crystal & symmetry & system & theory & remark & result \\
\hline
CaNbVO6 & P-31c & electrons & HSE06+SOC & The electrons are so heavy that they may hop rather than move in bands, which the calculation assumes & thermoelectric power at 900 K and a carrier density of 1e+18 cm⁻³ -867 μV/K; thermoelectric power at 900 K and a carrier density of 1e+19 cm⁻³ -669 μV/K; thermoelectric power at 900 K and a carrier density of 1e+20 cm⁻³ -470 μV/K; thermoelectric power at 900 K and a carrier density of 1e+21 cm⁻³ -271 μV/K \\
trigonal Ca$_{3}$TeSe$_{2}$ & P$\bar{3}$m1 & for T = 600 K & r2SCAN+rVV10 & - & κ$_{L}$ along a in a single 100 nm grain 2.6 W m-1 K-1; lattice thermal conductivity along the b axis within a single 100 nm grain 2.6 W m-1 K-1; lattice thermal conductivity κ$_{L}$ of an individual 100 nm crystallite along the c axis 2.4 W m-1 K-1 \\
orthorhombic zirconium aluminum nitride Zr$_{3}$AlN & Cmcm & - & DFT (r2SCAN) & - & axial thermal expansivity (1/a)(da/dT) at 300 K 4.6 10⁻⁶/K; b-axis CTE at 300 K 9.6 10⁻⁶/K; linear thermal expansion coefficient along the c axis at 300 K 6.0 10⁻⁶/K \\
CdAs2O6 & P-31m & - & DFT (r2SCAN) & - & average on-site force constant of Cd 117 N/m; average on-site force constant of As 595 N/m; average on-site force constant of O 283 N/m \\